compound & space group & system & method & remark & result \\
\hline
bare anatase TiO2(101) & - & ordered monolayer of the thiol C18H38S (R-SH → RS* + H*, R = octadecyl, H* on a surface anion), 3.45 molecules per nm², 2 per cell & optB88-vdW on rev-vdW-DF2 geometries & not checked against measurements; protons moved, so the layer isn't quite the equation's product & reaction energy per molecule (from the uncoated surface and the gas, negative if favourable) -2.95 eV \\
beta-silicon nitride & - & point defect Pt$_\text{Si}$, total spin moment of 1 μB in the +1 charge state and 0 μB in the 0 charge state & HISS & this method missed its lab check & transition level above valence band (+1/0) 1.13 eV; transition level below conduction band (+1/0) 5.49 eV \\
the (130) twin boundary in C54 TiSi2 & - & with a the shortest axis and c the longest & LAK + Landauer transport & the same calculation in r2SCAN missed its lab check on pure metals' clean boundaries & specific resistance 1.97 fΩ m²; mean electron reflection probability 55.4 %; Landauer conductance per area 0.2805 ×10¹⁵ S/m² \\
H-terminated Si(100)-(2×1), one H per dimer atom & - & etch step (*Si)SiCl3 → *SiCl + SiCl2(g) (SiCl2 leaving; once the site has reacted with 2 HCl), 1.18 nm^2 surface supercell & transition-state theory on r²SCAN+rVV10 & this method missed its lab check on barriers; the products lie above the transition state & log10 of the rate constant of crossing the barrier in s⁻¹ (25 °C) -15.0; log10 of the rate constant of crossing the barrier in s⁻¹ (250 °C) -2.7; log10 of the rate constant of crossing the barrier in s⁻¹ (600 °C) 3.8 \\
gaseous IrFCl3 & - & name: trichlorofluoroiridium & ωB97X-D3(BJ) & - & lowest Hirshfeld spin population on one Cl atom 0.28; highest Hirshfeld spin population on one Cl atom 0.30 \\
reaction Al(CH3)* → Al* + CH3* on Al-terminated RuAl(100) & - & - & r²SCAN+rVV10//rev-vdW-DF2 & the same calculation in rev-vdW-DF2 missed its lab check & activation barrier from the adsorbed reactant 0.40 eV \\
GeSi3 & P-4m2 & interstitial Mn, an ordered alloy & r²SCAN with HSE06 band edges & a lower state may be missing; a charge may not be stable; this method missed its lab check & highest stable charge 2 e \\
H-covered AlN(10$\bar{1}$0) at a coverage of 4.3 H atoms/nm², starting from the clean surface & - & 0.93 nm^2 surface supercell & r²SCAN+rVV10 & from a provisional projection & mean H-Al ICOHP (added H bonded to 1 Al) -5.64 eV; mean H-Al bond order ICOBI (added H bonded to 1 Al) 0.83 \\
wet-etch step in which HF in water breaks the Si-O bond of the SiO$_{2}$ cluster model Si(OSiH$_{3}$)$_{2}$Cl-OSiH$_{3}$ & - & associative pathway, 3 additional explicit waters, etchant concentration 1 mol/L & PBE0-D3(BJ)/SMD//B3LYP-D4 & this method missed its lab check; a structure keeps a stray imaginary mode & Gibbs energy of the second intermediate relative to the separated reactants (adduct, 25 °C) 45.7 kJ/mol \\
aqueous half-reaction [Co(C4H4O6)(H2O)4]⁺ + e⁻ ⇌ [Co(C4H4O6)(H2O)3] + H2O & - & ligand, in any protonation state: L-tartrate & PBE0-D3(BJ)/SMD//B3LYP-D4 with 12 explicit outer waters & the method's mean absolute error on like measurements is 0.19 V & standard reduction potential vs SHE 1.74 V \\
ZrO$_{2}$ (polar orthorhombic Pca2₁) doped with Mg on 3.12% of the cation sublattice and charge-balanced by vacancies on 1.56% of O sites & - & (111) film, 0% biaxial strain, Zr$_{31}$MgO$_{63}$ SQS cell, homogeneous polarization switching via the tetragonal phase & HSE06 on r²SCAN+rVV10 geometries & - & computed band gap (at the transition state) 5.44 eV \\
the aqueous equilibrium [Hf(OH)4(H2O)2] + HSO3⁻ + H⁺ ⇌ [Hf(SO3)(OH)2(H2O)3] + H2O & - & ligand, in any protonation state: sulfite & PBE0-D3(BJ)/SMD//B3LYP-D4 with 12 explicit outer waters & not checked against measurements, and ωB97M-V/SMD's mean absolute error on binding constants is 1.8 log units & log10 of the equilibrium constant at 25 °C 7.2 \\
gas-phase reaction SiH3OCH(CH2N(CH3)2)(CH3) → SiH3OC(CH2)(CH3) + HN(CH3)2 & - & - & rev-vdW-DF2//PBE0-D3(BJ) & not checked against measurements & reaction enthalpy at 298 K 64.8 kJ/mol \\
solid Zn2(S2CNEt2)2(Et)2 & - & crystalline molecular solid, P21/c symmetry, primitive-cell Z = 2 & PBE0-D4//rev-vdW-DF2 & the same calculation in rev-vdW-DF2 missed its lab check on differences between like compounds; melting and decomposition are ignored; this method overstates metal-organics' vapor pressures, on average over tenfold & log10 of the vapor pressure in Pa (25 °C) -2.6; log10 of the vapor pressure in Pa (100 °C) 1.4; log10 of the vapor pressure in Pa (150 °C) 3.3; log10 of the vapor pressure in Pa (200 °C) 4.7; sublimation temperature at a vapor pressure of 1 Torr 391 K \\
a free-standing (111) film of 3 cation layers cut from monoclinic (P21/c) HfO2 & - & with 4 H2O taken up on each face per 49 Å² cell & one-shot HSE06 on r²SCAN+rVV10 orbitals and geometries & not checked against measurements; sensitive to the arrangement of H; the k-mesh can miss a band edge & electron affinity (from the bulk band edge, mean of both faces) 1.27 eV \\
Ga-Zn-O in the amorphous phase (Ga:Zn at. ratio 1:5) & - & Ga atom (bonded to 4 O; 3.97 Å from the defect) at interstitial H (charge +1; as a hydroxyl; nearest metals Zn at 2.4 Å, Zn at 2.5 Å, Zn at 2.5 Å, Zn at 2.6 Å and Zn at 2.6 Å) & r2SCAN meta-GGA & not checked against measurements; a learned potential made the glass; without the cell's charged background, about 0.2 eV higher per unit of positive charge; with the core hole its sign may differ & initial-state Ga 1s binding-energy shift (relative to its element's mean in the defect-free film) 0.18 eV; initial-state Ga 1s binding-energy shift (relative to the same atom without the defect) 0.48 eV \\